When InRbO₂ in R3m, rhombohedral is calculated with optB86b-vdW, the E_f is -1.71 eV atom⁻¹.

When Al₂Ga₂AsSb₃ in Cm, monoclinic is calculated with OFR2 (remark: doubtful: it includes the strain energy of another functional's geometry), the E_f is -0.24 eV atom⁻¹.

We ran GGA-PBEsol on SnCdMgSe₂S in Cm, monoclinic and found that its E_f is -0.73 eV atom⁻¹.

We ran GGA-PBEsol on Al₂RuTi in F4̄3m, cubic and found that its E_f is -0.56 eV atom⁻¹.

When NiCoTiHf in Amm2, orthorhombic is calculated with r2SCAN+rVV10, the E_f is -0.33 eV atom⁻¹.

When HgCu₂SiSe₄ in I4̄2m, tetragonal is calculated with DFT-LDA, the E_f is -0.27 eV atom⁻¹.

When Rh₂MgB₂ in I4/mmm, tetragonal is calculated with r2SCAN meta-GGA, the E_f is -0.49 eV atom⁻¹.

We ran SevenNet-l3i5 (machine-learned potential) on Ag4Pd2GaAl in P-6m2 and found that its E_f is -0.26 eV atom⁻¹.